## InGaSSe, neutral S vacancy in a sheet, 36-atom cell
r²SCAN results
remark: doubtful
conduction band minimum below the vacuum level: 4.34 eV

## Zn4SnGeSi2N8 (P1)
PET-OMAD-S (machine-learned potential) results
volume: 11.3 Å3/atom

## Y2Ga3Al3N8 (Pm)
HSE06@PBE results
calculated E_gap: 3.52 eV

## wurtzite AlN (P63mc), (11-20) surface, 9.3 Å film
LAK results
valence band maximum below the vacuum level: 6.12 eV
experimental value: AlN (P63mc): ionisation energy 9.5 eV (air-exposed epitaxial film, unchanged after sputter and anneal, synchrotron ARUPS)

## C14 ZrAl2, V(Al)^0 center (site 1 of 2), 36-atom cell
r²SCAN results
average outward relaxation of the first-neighbor shell around the defect: -0.146 Å
maximum atomic displacement in the host lattice: 0.236 Å

## (010) PtCu3 surface (C2/m), 4.1 Å film
PBEsol results
mean distance to the closest neighbouring atom: 2.503 Å
z_max − z_min of the slab's atomic positions: 2.632 Å
minimum nearest-neighbour distance: 2.484 Å

## (001) ScZr2C3 surface (I4/mmm), 20.8 Å film
rev-vdW-DF2 results
remark: doubtful: it includes the strain energy of another functional's geometry
surface energy σ: 1.94 J/m2

## Ir2Pb2O7 (Fd-3m), neutral Ir vacancy, 44-atom cell, from the pure elements
LDA results
remark: doubtful: it includes the strain energy of another functional's geometry
defect formation energy: 5.78 eV

## (010) PdPtTe2 surface (P21/m), 4.0 Å film
rev-vdW-DF2 results
surface energy σ: 0.75 J/m2

## (10-10) alpha-Hf surface, 10.9 Å film
revPBE results
calculated E_gap: 0.00 eV
experimental value: bulk Hf (hcp, P63/mmc): band gap 0 eV (a metal, no gap)

## GaAlN2 (Pmc21), neutral H interstitial, 32-atom cell, from the pure elements
PBEsol results
defect formation energy: 2.67 eV

## (010) Li2Ga2Se3S surface (Cm), 3.9 Å film
PBEsol results
mean distance to the closest neighbouring atom: 2.335 Å
z_max − z_min of the slab's atomic positions: 2.852 Å
minimum nearest-neighbour distance: 2.260 Å

## Al (Fm-3m)
optB88-vdW results
K_0: 69 GPa
experimental value: bulk modulus 70 GPa (approximate)

## GaAl5As5P (Pm)
r²SCAN results
remark: doubtful: it includes the strain energy of another functional's geometry
GaAl5As6–GaAl5P6 mixing energy (Pmm2 endmembers as reference): 1.069 meV/atom

## Sb4Se3Te3, sheet
LDA results
remark: doubtful
valence band maximum below the vacuum level: 4.70 eV

## CdFeCoSb2P6O24 (R3)
PET-OMat-S (machine-learned potential) results
volume: 13.1 Å3/atom